Calculated properties

crystal & space group & functional & ε$_2$^inter(3 eV) & ε$_2$^inter(5 eV) \\
\hline
Sc$_3$AgS & Pnma, #62 & DFT (r2SCAN) & 8.4 & 6.7 \\